First-principles data

We ran r2SCAN-D4//ωB97X-D3(BJ) on the vapor-phase elimination of atomic I from InH₂I to give InH₂ (remark: not checked against measurements) and found that its bond dissociation energy D_0 is 3.03 eV.
When MoOBr(ads) → MoO(ads) + Br(ads) on the Mo(111) surface is calculated with optB88-vdW//rev-vdW-DF2 (remark: this method puts whole depositions too far uphill), the reaction energy relative to isolated adsorbed species, without coadsorbate interactions is -0.07 eV.
We ran rev-vdW-DF2 on Ta(CH₃)₂* + CH₃* formation from Ta(CH₃)₃* on the (10-11) plane of ε-TaN with a terminating N layer (remark: this method puts whole depositions too far uphill) and found that its reaction energy relative to isolated adsorbed species, without coadsorbate interactions is -0.39 eV.
We ran scalar-relativistic r2SCAN on the Ne + Pb system (two neutral atoms in free space) (lowest state found, impact parameter b = 0, vs. E_cm) (remark: not checked against measurements) and found that its turning-point distance for a collision energy of 300 eV is 0.770 Å, its turning-point distance for a collision energy of 1000 eV is 0.540 Å and its turning-point distance for a collision energy of 3000 eV is 0.3688 Å.
When an O vacancy with added N near the interface of orthorhombic Hf0.5Zr0.5O2(100) on amorphous SiO2 (0.3 Å into the orthorhombic Hf0.5Zr0.5O2 from interface 1) is calculated with HSE06 (remark: one site in one model; the passivant doesn't stay bonded at the defect; includes a wider rearrangement of the stack; this method missed its lab check), the E_t − E_V (+4/+3, o-Hf₀.₅Zr₀.₅O₂) is 1.65 eV.
We ran r2SCAN+rVV10 on CoCp2 adsorbed on Si0.5Ge0.5(100)-(2×1), with one H on each dimer atom (0.82 intact molecules per nm²) (remark: the gap nearly closes, so it's sensitive to the cell and method; one random arrangement of the alloy) and found that its E_def,surf is 0.00 eV, its energy cost of distorting the adsorbate from its free geometry to its adsorbed geometry is 0.00 eV, its adsorbate-surface interaction energy E_int at the adsorbed geometry is -0.50 eV and its nonlocal dispersion contribution to the adsorption energy is -0.40 eV.
When slip by 1/2[1-10] on (111) in Rh (space group Fm-3m) is calculated with r2SCAN (remark: not checked against measurements), the γ_us (normal and lateral relaxation) is 493 mJ/m² and the normalised shear displacement at the peak of the γ-line, relaxed laterally and along the normal is 0.72.
When Mn on Y's site in cubic Y2O3 (space group Ia-3) (in its lowest form at each charge) is calculated with DD-r2SCAN (remark: the supercell may bias an open shell's anisotropy; not checked against measurements), the lowest principal value of the force dipole tensor at defect charge q = 0 (positive when it dilates the crystal) is -16.6 eV, the median of the three elastic dipole tensor eigenvalues for the defect with charge 0 (positive when the crystal tends to expand) is -9.2 eV and the largest principal value of the elastic dipole tensor in charge state 0 (positive for lattice expansion) is -7.3 eV.
When an O atom (bonded to 1 In, 1 Ga and 1 Zn at 1.85 to 2.08 Å) (the lower in coupling of 2 such) in amorphous In-Ga-Zn oxide (In:Ga:Zn = 1:3:2) (defect-free, quenched sample 4) is calculated with r2SCAN (remark: such values missed their lab check; a learned potential made the glass), the ¹⁷O QCC (C_Q) is 4.12 MHz and the quadrupole asymmetry parameter η is 0.22.
When Mo_4 on the (101) face of α-cristobalite SiO₂, single silanol number 4.9 OH/nm² (most stable cluster geometry obtained, surface reaction not included) is calculated with r2SCAN+rVV10 (remark: this method missed its lab check; may include a change of the surface itself; rests on an intact structure that is metastable against reacting with the surface; the flat form isn't level), the binding energy per atom relative to isolated adatoms (positive = bound) is 2.13 eV, the ΔE for detaching one adatom to infinite separation on the surface is 3.83 eV, the E_f/atom, referenced to the bulk metal is 3.48 eV, the binding energy per atom relative to free atoms (positive = bound) is 2.51 eV and the splitting energy into 2-atom + 2-atom adsorbed clusters is 2.85 eV.
When a Cl atom (bonded to 3 W of the surface) of reacted HfCp2Cl2 (split into C10H9ClHf (on W), H (on W) and Cl (on W)) on clean W(110) (adsorbed at an areal density of 0.88/nm²) is calculated with PBEsol ΔSCF on r2SCAN+rVV10 geometries (remark: its lab check passed, but had no case like this; other products may be lower), the Cl 2p3/2 core-level binding energy relative to E_F (calibrated against one experimental peak) is 199.77 eV.
We ran transition-state theory on optB88-vdW//r2SCAN+rVV10 on tetrakis(dimethylamido)hafnium adsorbed on a full inhibitor layer of bis(dimethylamino)dimethylsilane (bound by SiMe2(NMe2)2 + H* → SiC4H12N* + C2H7N; 1.7 per nm²), less one molecule per cell, on amorphous HfO₂ with 6.7 OH per 100 Å² of surface (in-plane cell area 1.19 nm²) (remark: not checked against measurements; one patch of a glass that a learned potential made; with estimated vibrations) and found that its Arrhenius activation energy for molecular desorption (250 °C) is 1.59 eV, its lg(k_des/s⁻¹), molecular desorption, T = 150 °C is 0.1, its lg(k_des/s⁻¹), molecular desorption, T = 250 °C is 3.7 and its lg(k_des/s⁻¹), molecular desorption, T = 350 °C is 6.2.
When Ru_1/α-Al₂O₃(0001) (adatom on the bare support) (unreacted with the surface) is calculated with PBEsol (remark: the same calculation in r2SCAN+rVV10 missed its lab check), the −E_ads, relative to the free atom (positive for stable adsorption) is 2.20 eV.
When an isolated pair of neutral C and Cd atoms (lowest electronic state found, relative to the separate atoms) is calculated with scalar-relativistic ωB97M-V (remark: not checked against measurements), the interatomic potential at 1 Å is 45.16 eV, the interatomic potential at 1.1 Å is 29.01 eV, the interatomic potential at 1.2 Å is 18.68 eV, the interatomic potential at 1.3 Å is 11.89 eV, the interatomic potential at 1.4 Å is 7.369 eV and the interatomic potential at 1.5 Å is 4.340 eV.
We ran r2SCAN ΔSCF on an O atom (neighbours In at 2.11 Å (which has 5 O), In at 2.16 Å (6 O), In at 2.23 Å (6 O), Zn at 2.26 Å (4 O), Zn at 2.34 Å (5 O); 2.33 Å from the defect) at interstitial H (charge -1; as H on metal; nearest metals Zn at 1.7 Å, Zn at 1.7 Å, In at 2.6 Å, Zn at 2.8 Å and Zn at 3.0 Å) in In-Zn-O in the amorphous phase (In:Zn at. ratio 1:3) (remark: not checked against measurements; a learned potential made the glass; usually not the lowest form at this charge; includes a lasting rearrangement of the glass; without the cell's charged background, about 0.2 eV higher per unit of positive charge) and found that its core-electron binding energy shift ΔCEBE of O 1s from the O mean in the defect-free film is -0.48 eV.
We ran CCSD(T)//ωB97X-D3(BJ) on the gas-phase dissociative electron attachment e⁻ + SiH3(Me-amd) → SiH3 + Me-amd⁻ (Me-amd: N,N'-dimethylacetamidinato) (remark: not checked against measurements) and found that its thermodynamic energy threshold E_thr at 0 K is 2.18 eV.
When an O atom (bonded to 2 In and 2 Zn; 3.01 Å from the defect) at interstitial H (charge -1; as a hydroxyl; nearest metals Zn at 2.4 Å, Ga at 2.5 Å, In at 2.6 Å, In at 2.7 Å and In at 2.8 Å) in amorphous In-Ga-Zn oxide (In:Ga:Zn = 5:1:3) is calculated with r2SCAN (remark: not checked against measurements; a learned potential made the glass; metals trap two of the electrons, and in HSE06 such forms are almost never as stable as charge +1; without the cell's charged background, about 0.2 eV higher per unit of positive charge; with the core hole its sign may differ), the initial-state O 1s core-level shift (CLS) from the mean O binding energy in the defect-free film is 0.20 eV and the initial-state oxygen 1s core-electron binding energy minus that of the same atom without the defect is -0.20 eV.
When a pair made of C on the O site and Si on the Zr site in monoclinic O₂Zr (space group P2₁/c, no. 14) (charge -2, on the O site with 4 Zr at 2.15 to 2.27 Å, atom: Zr with 6 O at 2.13 to 2.27 Å and 1 C at 2.25 Å, 2.3 Å from the defect) is calculated with r2SCAN ΔSCF (remark: such values missed their lab check, which had only other elements), the Zr 3d binding energy shift with respect to the pristine bulk is -1.24 eV, the Zr 3d initial-state CLS vs. defect-free bulk is -0.92 eV and the final-state term of the Zr 3d CLS (referenced to the defect-free bulk) is -0.32 eV.
When the gas-phase dissociative electron attachment e⁻ + Ti(MeCp)Cl3 → TiCl3⁻ + MeCp is calculated with PBE0-D3(BJ)//ωB97X-D3(BJ) (remark: not checked against measurements), the thermodynamic energy threshold E_thr at 0 K is 1.07 eV.
When tricarbonyl(trimethylenemethane)ruthenium adsorbed on a full inhibitor layer of butanethiol (bound by BuSH → C4H9S* + ½ H2; 5.6 per nm²), less one molecule per cell, on clean (100)-oriented TiN surface (in-plane cell area 1.78 nm²) is calculated with rev-vdW-DF2//r2SCAN+rVV10 (remark: not checked against measurements; the reference layer relaxed to a lower form), the molecular adsorption energy, E(surface + molecule) − E(surface) − E(molecule) is -0.38 eV.
When the gas-phase reaction Al(N(CH3)2)2(EtCp) → Al(cyclo[C(CH2CH2)CHCHCHCH])(N(CH3)2) + HN(CH3)2 is calculated with CCSD(T)//PBE0-D3(BJ) (remark: not checked against measurements), the Δ_rH(298 K) is 139.4 kJ/mol.
We ran r2SCAN on O bound to a monovacancy in Ti (space group P6₃/mmc, no. 194) (O adjacent to 5 Ti) and found that its lowest of the three local vibrational mode energies of O (host atoms fixed) is 47 meV, its O vibrational energy ħω (middle of three modes, frozen host lattice) is 59 meV and its highest vibrational mode energy ħω of O (host atoms fixed) is 60 meV.
When splitting of Al(CH₂CHCH₂)(CH₃)₂* into Al(CH₂CHCH₂)(CH₃)* + CH₃* on the mixed aluminum/nickel-terminated NiAl(110) surface is calculated with harmonic transition-state theory on r2SCAN+rVV10//rev-vdW-DF2 (remark: the same calculation in rev-vdW-DF2 missed its lab check on barriers), the base-10 logarithm of the forward reaction rate constant in s⁻¹ at 200 °C is 8.5, the base-10 logarithm of the forward reaction rate constant in s⁻¹ at 300 °C is 9.2, the base-10 logarithm of the forward reaction rate constant in s⁻¹ at 400 °C is 9.7, the 300 °C reverse rate constant per site at unit coverages, log10(k/s⁻¹) is 9.3 and the log10 of the reactive sticking coefficient at 300 °C is 0.0.
When a surface Ir atom (bonded to 9 Ir, and to Cl of the adsorbate; level with the adsorbate-free surface's top heavy atom; one of 5 alike) beside reacted GeCl4 (split into Cl3Ge (on Ir) and Cl (on Ir)) on clean Ir(111) (adsorbed at an areal density of 0.98/nm²) is calculated with r2SCAN ΔSCF on r2SCAN+rVV10 geometries (remark: its lab check passed, but had no case like this; other products may be lower), the Ir 4f7/2 core-level binding energy relative to E_F (calibrated against one experimental peak) is 60.48 eV, the Ir 4f7/2 binding energy shift relative to the substrate peak is -0.33 eV, the initial-state Ir 4f7/2 chemical shift referenced to the substrate signal is -0.34 eV and the Ir 4f7/2 final-state shift vs. the substrate line is 0.01 eV.